Calculated properties

amorphous InGaZnO₄ quenched at 270 K/ps, O atom (neighbours Ga at 1.83 Å (which has 4 O), Zn at 2.07 Å (4 O), Zn at 2.07 Å (3 O), In at 2.14 Å (6 O); 3.06 Å from the defect) at an O vacancy (charge +2; the missing O was bonded to 1 In, 1 Ga and 1 Zn; nearest metals Zn at 2.1 Å, In at 2.5 Å, Ga at 3.0 Å, Ga at 3.1 Å and Ga at 3.5 Å)
functional: LAK with a full core hole on r²SCAN geometries
remark: such values missed their lab check; a learned potential made the glass
O K-edge XAS onset shift vs. the same atom in the defect-free structure: 0.62 eV
O K-edge XAS centroid shift vs. the same atom in the defect-free structure: 0.31 eV